Calculated properties

r2SCAN predicts that monoclinic Sr2AuZn in P2_1/m (ε_biax = +1.5% in the (001) plane) has an average volume per atom of 30.7 Å3/atom.

PBEsol predicts that tetragonal CoRhNi10 in I4/mmm (shear strain of +2.25% between the [001] and [110] directions) has a magnetic moment of 0.75 μ_B/atom.

r2SCAN gives cubic Rb3CoH6 in Fm-3m (ε_biax = -1.2% in the (111) plane) a median optical transition energy E_med of 7.144 eV, a ΔE vs. the undeformed cell of 0.797 meV per atom and a half-trace of the in-plane stress tensor (compression negative) of -0.606 GPa.

MEAM (force field) gives cubic Fe3Al in Fm-3m (uniaxial strain ε = -2.4% along [111]) an average volume per atom of 11.8 Å3/atom.

r2SCAN predicts that Hf2MgSi2 in Immm has a density of 8.358 g cm⁻³, an avg. NN distance rNN of 2.581 angstrom, an a-axis length of 3.958 angstrom, a lattice constant b of 5.586 angstrom, a unit cell dimension c of 7.862 angstrom and an average distance from the Mg site to its 4 nearest neighbors of 2.549 angstrom.

HSE06+D3 gives C10H5F5Fe in P21/m (at 2 GPa) a calculated E_gap of 4.86 eV.

PET-OMat-S (machine-learned potential) predicts that cubic SrCu3Ge4O12 in Im-3 (ε_biax = -1% in the (001) plane) has a ΔE vs. the undeformed cell of 2.465 meV per atom and a half-trace of the in-plane stress tensor (compression negative) of -4.018 GPa.

PBEsol predicts that tetragonal RuIrNi4Al2C in P4/mmm (uniaxial strain ε = +1.2% along [110]) has an average DOS within approximately ±0.4 eV of the Fermi level of 0.631 states/eV per atom, a ΔE vs. the undeformed cell of 0.970 meV per atom and a uniaxial stress (+ tensile, − compressive) of 2.270 GPa.